Computed values

r²SCAN and r²SCAN+rVV10 run on AgGaP2S6 (C2) finished: static dielectric constant = 12
r²SCAN and r²SCAN+rVV10 run on RbCu2TaTe4 (Ama2) finished: static dielectric constant = 10